Crystal  Symmetry  System  Functional  Remark  Result
SnF4(001)  -  reaction Sn* + 4 F* + H(Me2amd)(g) → Sn vacancy + SnF3(Me2amd)(g) + HF(g) (Me2amd = N,N'-dimethylacetamidinate) at a top Sn atom (originally bonded to 6 F), 1.65 nm² cell  r2SCAN+rVV10  this method missed its lab check on which materials etch  overall reaction energy per atom removed 3.89 eV
amorphous ternary oxide containing indium and zinc in a mole ratio of 2 to 1  -  Zn atom (bonded to 4 O at 1.96 to 2.10 Å), quenched structure 2, no defects  r2SCAN meta-GGA  such values missed their lab check; a learned potential made the glass  ⁶⁷Zn quadrupole coupling C_Q (eQV_zz/h) 28.7 MHz; quadrupolar asymmetry parameter η<sub>Q</sub> 0.20
Zr<sub>4</sub>Al<sub>3</sub>  P6/mmm  Zr<sub>Al</sub>  r2SCAN meta-GGA  -  Ω<sub>rel</sub> (supercell size: 189 sites) 10.5 Å3; d<sub>min</sub>(defect–Al) 2.78 Å
Si(111) with one Br bonded to every outermost Si atom  -  etch step (*Si)3SiBr + HBr(g) → (*Si)2SiBr2 + *SiH (HBr breaking the Si-Si back bond), in-plane supercell area: 1.15 nm2  transition-state theory on RPBE//r2SCAN+rVV10  r2SCAN+rVV10 missed its lab check on barriers; a lower path may exist  log10 of the rate per empty site in s⁻¹ for gas-phase reactant at 1 Torr crossing the barrier at 25 °C -77.0; log10 of the rate per empty site in s⁻¹ for gas-phase reactant at 1 Torr crossing the barrier at 250 °C -43.1; log10 of the rate per empty site in s⁻¹ for gas-phase reactant at 1 Torr crossing the barrier at 600 °C -25.0
Ru(0001)-(2×2) with 0.25 ML of O in hcp sites  -  C atom (bonded to H, 2 C and Pt; one of 2 alike) of intact adsorbed Pt(MeCp)Me3, surface coverage 0.99 nm⁻²  RPBE ΔSCF on r2SCAN+rVV10 geometries  not checked against measurements; partly dissociated, with a bond stretched by over 18%  core-level C 1s binding-energy shift (relative to C bonded to H, 2 C and Pt in gaseous Pt(MeCp)Me3, 1.43, 1.43 and 2.33 Å from its heavy neighbours, after adding the adsorbate-free surface's work function) -0.85 eV
amorphous ternary oxide containing indium and zinc in a mole ratio of 1 to 2  -  O atom (bonded to 2 In and 2 Zn; 2.74 Å from the defect) at an O vacancy holding one H (charge +1; as H on metal; the missing O was bonded to 3 In and 1 Zn; nearest metals Zn at 2.1 Å, In at 2.1 Å, In at 2.6 Å, In at 3.1 Å and In at 3.2 Å)  r2SCAN meta-GGA  such values missed their lab check; a learned potential made the glass  ¹⁷O quadrupole coupling C_Q (eQV_zz/h) 2.46 MHz; quadrupolar asymmetry parameter η<sub>Q</sub> 0.39
CCHC(C)O* → CCC(C)O* + H* on Mo(110)  -  -  harmonic transition-state theory on rev-vdW-DF2  this method missed its lab check on barriers  log10(k<sub>1</sub>/s⁻¹), forward step, T = 200 °C 3.9; log10(k<sub>1</sub>/s⁻¹), forward step, T = 300 °C 5.5; log10(k<sub>1</sub>/s⁻¹), forward step, T = 400 °C 6.6; 300 °C reverse rate constant per site at unit coverages, log10(k/s⁻¹) 4.9
star-C4 adsorbed on Al-terminated Al3Ti(110)  -  star-C4: three bare carbon atoms around a fourth  optB88-vdW//rev-vdW-DF2  the same calculation in rev-vdW-DF2 missed its lab check  ΔE<sub>f</sub> [CH<sub>4</sub>(g)/H<sub>2</sub>(g) reference] 7.02 eV
Si_Al substitutional defect at the coincidence-site interface of RuAl(110) and Ta-terminated WC-structured TaN(0001)  -  1 solute per 1.51 nm², 6:10 surface unit cell match, twist angle 24.7°, TaN strain 1.6% and -0.5%  r2SCAN meta-GGA  not checked against measurements; an idealized interface, with no sites tried inside the TaN; the host has moments that may be an artifact; may not be fully relaxed; the conductor would break within itself first  free-surface segregation energy from a substitutional site in bulk RuAl (negative if bound), solute on the RuAl fracture surface -0.12 eV
free-standing single layer of 1T-HfS<sub>2</sub> with one adsorbed gold atom  -  -  HSE06 hybrid DFT  a shallow level, mostly set by the cell's size; depends on the cell's size; such values missed their lab check  transition level ε(+/0) measured from the VBM 1.89 eV; transition level ε(+/0) measured down from the CBM 0.29 eV; charge-state transition energy E(+1/0) on the absolute vacuum scale -5.17 eV
solid Ga2(C8H18As)2(Et)4 (C8H18As has SMILES CC(C)(C)[As-]C(C)(C)C)  -  molecular solid, P2/c, 2 f.u. per primitive cell, assumed isostructural with the indium analogue  rev-vdW-DF2  -  volumetric mass density 1.446 g cm⁻³; length of the crystallographic unique axis 11.521 Å; lowest non-acoustic phonon frequency at the Gamma point 17 1/cm
β-Si3N4(0001) with 6.0 Cl and 6.0 NH per nm²  -  etch step (*N)2(*NH)SiCl + HF(g) → (*N)2(*NH)SiF + HCl(g) (HF replacing Cl), 1.50 nm² cell  rev-vdW-DF2//r2SCAN+rVV10  r2SCAN+rVV10 missed its lab check on barriers  intrinsic activation barrier (referenced to the adsorbed reactants) 1.53 eV; TS energy relative to isolated reactants 1.36 eV; energy barrier for the back reaction from the adsorbed product complex 2.10 eV
(Ga, Sc)-codoped Hf<sub>0.5</sub>Zr<sub>0.5</sub>O<sub>2</sub> in the antipolar Pbca structure (3.12% and 3.12% cation substitution, respectively, with compensating vacancies at 1.56% of O sites)  -  stress-free, Hf<sub>15</sub>Zr<sub>15</sub>GaScO<sub>63</sub> SQS supercell, one configuration  r2SCAN meta-GGA  not checked against measurements  shortest pseudocubic lattice parameter 5.023 Å; intermediate edge length of the pseudocubic cell 5.082 Å; maximum pseudocubic lattice parameter 5.236 Å
zero-bias MIM junction of FE Hf<sub>0.5</sub>Zr<sub>0.5</sub>O<sub>2</sub>(001) (Pca2_1) with Mo(110) on both sides  -  8 cation planes thick, ordered alloy, bcc Mo strained to fit the film, abrupt single-domain model, polarization counted from cubic fluorite, with 1/6 O added for each outermost cation at its top interface, polarized away from the top interface, at the interface that the polarization points toward  r2SCAN+rVV10  not checked against measurements  d<sub>int</sub> (last cation plane of the film to first plane of the electrode) 2.56 Å; buckling of the interfacial electrode plane 0.34 Å; Bader charge per unit area of the electrode half nearer the interface 0.24 e/nm²; mean QTAIM charge of the outermost O atoms in the film -1.26 e; maximum vertical offset Δz of the film's O from its outermost cations (positive toward the electrode) 1.11 Å
Ta<sub>2</sub>Si  I4/mcm  structure optimized with r2SCAN  PBEsol + Boltzmann transport with a constant mean free path  not checked against measurements  orbital contribution to the transverse MR ratio (3-axis avg., B·λ = 100 T·nm) 3.0 %; orbital contribution to the transverse MR ratio (3-axis avg., B·λ = 1000 T·nm) 68 %; ordinary (orbital) longitudinal magnetoresistance averaged over three axes at a field–mean-free-path product of 100 T nm 1.6 %; ordinary (orbital) longitudinal magnetoresistance averaged over three axes at a field–mean-free-path product of 1000 T nm 27 %
non-crystalline InGaZnO<sub>4</sub>  -  Ga atom (bonded to 5 O; 3.69 Å from the defect) at an O vacancy (charge 0; the missing O was bonded to 1 In, 2 Ga and 1 Zn; nearest metals In at 1.6 Å, Zn at 2.0 Å, Ga at 2.3 Å, Ga at 2.5 Å and Ga at 2.8 Å)  r2SCAN meta-GGA  such values missed their lab check; a learned potential made the glass  nuclear quadrupole coupling constant C_Q of ⁷¹Ga -14.7 MHz; quadrupolar asymmetry parameter η<sub>Q</sub> 0.67